Al3Li2SbO8(01-12) (space group R-3m), a different cut by DFT-r2SCAN → surface energy 1.8 J m-2
ScLaO3(130) (space group Imma) by DFT-r2SCAN → surface energy 1.4 J m-2
InLu3Se6(100) (space group Fdd2) by r²SCAN+rVV10 → surface energy 0.6 J m-2
PdBa(10-11) (space group P6_3/mmc) by DFT-PBE → surface energy 0.6 J m-2
AuPt2Cs(0001) (space group R-3m) by DFT-r2SCAN → surface energy 0.4 J m-2
CsRb2BN2 (space group P42/mnm), (112) surface by r²SCAN+rVV10 → surface energy 0.4 J m-2
A15 AlNb3(111) (space group Pm-3n) by DFT-PBE → surface energy 2.0 J m-2
Be2ZnO3(100) (space group Imm2) by DFT-r2SCAN → surface energy 1.2 J m-2
ZrPdGe (space group Pnma), (100) surface by r²SCAN+rVV10 → surface energy 2.5 J m-2
MnV(100) (space group P4/nmm), spin-paired calculation by DFT-PBE → surface energy 3.1 J m-2
LuCoIr2B2 (space group Cmmm), (110) surface, no spin by DFT-r2SCAN → surface energy 2.3 J m-2
Cs2Pd7Sb2 (space group P321), (0001) surface by r²SCAN+rVV10 → surface energy 0.1 J m-2
PdLi2Sb(311) (space group Fm-3m) by DFT-r2SCAN → surface energy 0.3 J m-2
Cs2KPd2 (space group R-3), (10-11) surface, another cut by DFT-r2SCAN → surface energy 0.2 J m-2
scheelite VSmO4(114) by DFT-r2SCAN → surface energy 1.0 J m-2
Pd2BaAs2(118) (space group I4/mmm) by DFT-r2SCAN → surface energy 0.8 J m-2
InBaRbTe3(130) (space group Cmcm) by r²SCAN+rVV10 → surface energy 0.3 J m-2
half-Heusler PdMgSb(331) (space group F-43m) by r²SCAN+rVV10 → surface energy 1.1 J m-2
NiTh(10-1) (space group P2_1/m), spin-paired calculation by DFT-PBE → surface energy 1.2 J m-2
BaAl2Ge2 (space group Pnma), (201) surface by DFT-r2SCAN → surface energy 0.8 J m-2
Ca2Pd3Ge (space group R-3m), (10-11) surface by r²SCAN+rVV10 → surface energy 1.3 J m-2
CaNi2As2 (space group I4/mmm), (114) surface, no spin by DFT-PBE → surface energy 0.8 J m-2
ReP2 (space group C2/m), (110) surface by DFT-r2SCAN → surface energy 0.6 J m-2
Pt5SbP (space group P4/mmm), (001) surface by DFT-r2SCAN → surface energy 0.5 J m-2
Ni2CaSi2(101) (space group I4/mmm), spin-paired calculation by DFT-r2SCAN → surface energy 1.5 J m-2
NiSrSi2(111) (space group Cmcm), spin-paired calculation by DFT-r2SCAN → surface energy 1.1 J m-2
Li3Pd2H2 (space group I4/mmm), (001) surface by DFT-r2SCAN → surface energy 0.3 J m-2
NiTm2BaO5(101) (space group P4/mbm), spin-paired calculation by DFT-r2SCAN → surface energy 1.4 J m-2
Hf3Be4H (space group Imm2), (001) surface, another cut by DFT-r2SCAN → surface energy 2.0 J m-2
BaRu3C (space group Pm-3m), (110) surface by DFT-r2SCAN (remark: perhaps lowered by a distortion) → surface energy 0.3 J m-2
Nb3YO3(111) (space group Pm-3m) by DFT-r2SCAN → surface energy 0.8 J m-2
ZnCaSi(0001) (space group P6_3/mmc) by DFT-r2SCAN → surface energy 1.0 J m-2